Calculated properties

Formula; System; Theory; Net spin on all the Fe atoms [electrons]; Net spin on all the Si atoms [electrons]; Net spin on all the Zn atoms [electrons]
silicon; nearest-neighbor Fe_{i}–Zn_{Si} pair, defect charge 0, total spin 2, approximate point group Cs; DD-PBE0 on HSE06 geometries; 2.81; 1.08; 0.10